Task: estimate the PET-OMat-S (machine-learned potential) result for tetragonal Ga2AuSc3 (space group P4/mmm, No. 123) (remark: without LO-TO splitting).
Answer: highest zone-center phonon 221 cm⁻¹

Task: estimate the TASK result for tetragonal InAgAt4 (space group I-4, No. 82) (ε_biax = -0.8% in the (001) plane).
Answer: calculated smallest direct gap 2.327 eV

Task: estimate the HSE06+D3 result for orthorhombic AlSBr (space group Pmn2_1, No. 31).
Answer: lowest optical phonon at the zone centre (negative if imaginary) 43.95 cm⁻¹

Q: What does vdW-DF3-opt1 give for monoclinic BiSbSe2Te (space group Cm, No. 8)?
A: The energy of mixing from Sb2Se2Te and Bi2Se2Te in the R3m structure is 1.846 meV/atom.

Task: estimate the PBEsol result for tetragonal ScYAs2O8 (space group I-4m2, No. 119).
Answer: mean electronic relative permittivity 3.919, long-wavelength refractive index (mean over directions) 1.980 and birefringence (extraordinary less ordinary index) 0.160

Q: What does r2SCAN give for Co2NiSi3P6 (space group C2)?
A: The volume is 17 Å³ per atom.

Q: What does PBEsol give for tetragonal Zn2AcPN4 (space group I-42m, No. 121) (ε_biax = +1.5% in the (100) plane)?
A: The energy relative to the unstrained cell is 3.829 meV/atom and the mean in-plane stress, positive in tension is 3.237 GPa.

Task: estimate the PBEsol result for Cu2In2TeS3 (space group C2).
Answer: volume 23 Å³ per atom

Task: estimate the r2SCAN result for LiLa2TaO6 (space group P21/c) (remark: without LO-TO splitting).
Answer: highest zone-center phonon 737 cm⁻¹

Q: What does r2SCAN give for rhombohedral SnPb6Te7 (space group R-3m, No. 166) (remark: doubtful)?
A: The electron effective mass is 0.16 electron masses.

Task: estimate the HSE12s result for tetragonal Be2SSe (space group P-4m2, No. 115).
Answer: volume 16 Å³ per atom

Q: What does PBEsol give for rhombohedral Ga5P3Sb2 (space group R3m, No. 160) (+0.8% axial strain in the [11-20] direction)?
A: The volume is 23 Å³ per atom.

Task: estimate the HSE06 result for hexagonal titanium(II) selenide (TiSe) (space group P6_3/mmc, No. 194) (-0.5% axial strain in the [0001] direction).
Answer: density of states within about 0.2 eV of the Fermi level 0.365 states/eV per atom, mean Fermi velocity 2.945 10⁵ m/s, energy relative to the unstrained cell 0.354 meV/atom and uniaxial stress, positive in tension -1.100 GPa

Task: estimate the HSE06+D3(BJ) result for triclinic As2OSeS (space group P1, No. 1) (remark: doubtful: the cell and its end members may not have kept one structure).
Answer: energy of mixing from As2OS2 and As2OSe2 in the P1 structure 14.76 meV/atom

Q: What does PBEsol give for YAlO2S (space group P4mm)?
A: The elastic constant C33 is 176.6 GPa, the elastic constant C44 is 47.89 GPa, the Poisson's ratio (Hill average) is 0.268, the longitudinal speed of sound in a polycrystal is 7.222 km/s, the transverse speed of sound in a polycrystal is 4.064 km/s and the elastic Debye temperature is 553.4 K.

Q: What does HSE06 give for ScZr2Al6 (space group P6/mmm) (remark: doubtful: it includes the strain energy of another functional's geometry)?
A: The formation energy is -0.5 eV per atom.

Q: What does LDA (VWN) give for rhombohedral HgCd3Te4 (space group R3m, No. 160) (under 2 GPa) (remark: doubtful: the gap is so narrow that the bands may be crossed or inverted)?
A: The calculated band gap is 0.0 eV.
Experimentally, Cd0.75Hg0.25Te (alloy, F-43m) has an optical gap of 1.03 eV (film, electrodeposited, annealed at 300 C, optical absorption).

Q: What does LDA give for B20 rhenium monosilicide?
A: The formation energy is -0.3 eV per atom.
In experiments on it, the formation enthalpy is -10.2 kcal/mol, or -0.221 eV/atom (cubic).

Q: What does r2SCAN+rVV10 give for trigonal MoTiW2S8 (space group P3m1, No. 156)?
A: The lattice constant a is 3.206 Å, the lattice constant c is 24.75 Å, the density is 5.790 g/cm³ and the mean distance to the nearest neighbour is 2.410 Å.

Q: What does HSE06 give for cubic ZnMnIn2F6 (space group Fm-3m, No. 225) (ε_biax = +2% in the (110) plane)?
A: The density is 5.066 g/cm³, the mean distance to the nearest neighbour is 2.252 Å, the shortest distance from In to its first shell of neighbours is 2.916 Å, the longest distance from In to its first shell of neighbours is 3.060 Å and the strain normal to the (110) plane is -2.023 %.

Task: estimate the HSE06 result for monoclinic Rb2LiNaS2 (space group C2, No. 5) (remark: doubtful: it includes the strain energy of another functional's geometry).
Answer: formation energy -1.0 eV per atom

Q: What does r2SCAN give for trigonal Sn2NiCo (space group P-3m1, No. 164)?
A: The resistivity from phonons at 300 K (in the basal plane) is 7.629 μΩ cm, the resistivity from phonons at 300 K (along c) is 18.23 μΩ cm, the electron-phonon coupling constant λ is 0.297 and the electrons' mean free path at 300 K is 9.678 nm.

Task: estimate the optB88-vdW result for trigonal Pb2Ge7Si3 (space group P3m1, No. 156).
Answer: formation energy 0.2 eV per atom

Task: estimate the r2SCAN+D3(BJ) result for trigonal CdPb2I6 (space group P-31m, No. 162) (ε_biax = -1.5% in the (0001) plane).
Answer: lowest optical phonon at the zone centre (negative if imaginary) 19.56 cm⁻¹